tetragonal HgGa2GeAs4 (#121)
functional: DFT-HSE06
computed band gap: 0.55 eV